Simulation summary

With DFT (PBEsol), we obtain for Al$_2$As$_2$GaP (space group Imm2, orthorhombic) (applied [100]–[001] shear of +4.5%) (remark: doubtful: the differences between the cells may be largely numerical noise or rounding) a mean electron effective mass of 0.32 electron masses.

With DFT (PBEsol), we obtain for Co$_3$IrY$_2$ (space group R$\bar{3}$m, rhombohedral) (remark: doubtful: it relaxed to a cell whose proportions differ from the given one's by over 8%; without LO-TO splitting) a highest zone-center phonon frequency of 254 cm⁻¹.

With DSH, we obtain for C8H7BrO2 (space group P-1) (at 4 GPa) a calculated band gap of 4.24 eV.

With AM05, we obtain for Cu$_3$Ni$_2$ (space group Immm, orthorhombic) a net magnetic moment of 0.03 μB per atom.

Calculations on FePd$_2$Rh (space group P4/mmm, tetragonal) (magnetic ordering: UUD) with DFT (PBEsol) (remark: doubtful) yield an energy relative to the parallel start of 43.84 meV per Fe atom.

With DFT (PBEsol), we obtain for Zr4Fe2Pt2SbAs3 (space group C2) a volume of 18.2 Å³ per atom.

With r2SCAN meta-GGA, we obtain for Se$_4$SnTa (space group P$\bar{3}$m1, trigonal) a density of states within about 0.2 eV of the Fermi level of 0.354 states/eV per atom.

With rVV10, we obtain for C$_6$HF$_5$O (space group Cc, monoclinic) (uniaxial strain ∥ [100]: -3%, transverse dimensions constant) (remark: doubtful) a hole mass (harmonic mean over directions) of 6.283 m_e.